one-monolayer-thick NbOI2 nanosheet adopting the NbOI2 structure type, at +2% strain along the halogen-bridged axis with the other axis held, relaxed from a polar start
functional: r²SCAN
remark: not checked against measurements
σ_2D along the metal–oxygen chains (tensile > 0): 0.09 N/m
2D stress σ along the halide-bridged axis, positive for tension: 1.32 N/m